[rev-vdW-DF2] SiO₂(101) (α-cristobalite, 4.9 single silanols/nm²), band of the bend of CH bonded to two C and Ir (mixed with the twist of CH2 bonded to two C; the 3rd highest in wavenumber of 8 such; one mode per cell) at the reacting site after the step O-H* + Ir(EtCp)(cod) → O-Ir(cod)* + EtCpH (cod = 1,5-cyclooctadiene), 1.6 nm² supercell (remark: such values missed their lab check in r2SCAN+rVV10; the product may have lower forms): harmonic vibrational frequency = 1153 cm-1
[r2SCAN+rVV10] β-Si₃N₄(10-10) with surface densities of 4.5 nm⁻² for NH₂ and 4.5 nm⁻² for NH, band of the symmetric N-H stretch of hydrogen-bonded NH2 bonded to Si (4 modes per cell) at the reacting site before the step N-H* + Hf(NMe2)4 → N-Hf(NMe2)3* + HNMe2, 1.3 nm² supercell (remark: such values missed their lab check in r2SCAN+rVV10): intensity-weighted harmonic frequency ΣI_iω_i/ΣI_i = 3422 cm-1, harmonic wavenumber ν̃ of the deuterated analogue (D instead of H) = 2479 cm-1
[rev-vdW-DF2] H/Si(110) (H-capped everywhere but the reacting site), band of the antisymmetric Ge-H stretch of GeH3 bonded to Ge (one mode per cell) at the reacting site after the step Ge2H6(g) → GeH3* + GeH3* (at two bonded surface atoms (bare Si and bare Ge)), 1.3 nm² supercell (remark: the product may have lower forms): harmonic vibrational frequency = 2056 cm-1
[HSE06 at r2SCAN's lattice] orthorhombic HfO₂ in Pca2₁, C–C complex (C_O–C_O), charge +4, at a 4-fold site of O, C1 symmetry, local vibrational mode: the 2nd highest of 4 (remark: its lab check passed, but had no case like this): harmonic frequency = 1164 cm-1
[DFT-PBEsol] OH-terminated amorphous InGaZnO₄ (6.9 OH nm⁻²), band of the bend of OH bonded to two Zn (the lower in wavenumber of 2 such; one mode per cell) at the reacting site after the step O-H* + O-ZnEt* → (O)2Zn* + C2H6 (earlier: ZnEt2 binds at O-H and loses Et as C2H6), 1.2 nm² supercell (remark: such values missed their lab check in r2SCAN+rVV10; one small patch, and a learned potential made the glass; the product may have lower forms; less sure, as it couples to atoms that were held): harmonic vibrational frequency = 756 cm-1
[r2SCAN+rVV10] adsorbate-free Mo(110), band of the antisymmetric Mo-N stretch of NH2 bonded to two Mo (one mode per cell) at the reacting site before the step NH2* → NH* + H* (earlier: NH2 is adsorbed alone), 1.1 nm² supercell (remark: such values missed their lab check in r2SCAN+rVV10): harmonic vibrational frequency = 336 cm-1, harmonic wavenumber ν̃ of the deuterated analogue (D instead of H) = 312 cm-1
[r2SCAN+rVV10] adsorbate-free Ru(0001), band of the twist of CH2 bonded to C and three Ru (mixed with the rock of CH3 bonded to C; 2 modes per cell) at the reacting site after the step ZnEt* → Zn* + Et* (earlier: ZnEt2 dissociates at its bond to Et), 1.0 nm² supercell (remark: such values missed their lab check in r2SCAN+rVV10; the product may have lower forms): intensity-weighted harmonic frequency ΣI_iω_i/ΣI_i = 1357 cm-1, harmonic wavenumber ν̃ of the deuterated analogue (D instead of H) = 1004 cm-1
[rev-vdW-DF2] bare Ge(001) slab with the (2×1) reconstruction, band of the Ge-H stretch of GeH bonded to three Ge (one mode per cell) at the reacting site after the step AsH3(g) → AsH2* + H* (at the two atoms of one dimer (bare Ge and bare Ge)), 2.6 nm² supercell (remark: the product may have lower forms): harmonic vibrational frequency = 1954 cm-1
[DFT-r2SCAN] zinc-blende GaAs in F-43m, O–H complex (O_As–Hᵢ), charge +2, Cs symmetry, local vibrational mode: the 2nd highest of 5, a bend or wag of H across its bond to O: harmonic frequency = 991 cm-1, harmonic frequency calculated in the 64-atom host supercell with one k-point = 1002 cm-1, harmonic frequency with the defect's H replaced by D = 719 cm-1, harmonic wavenumber after ¹⁶O → ¹⁸O isotopic substitution of the defect's oxygen = 989 cm-1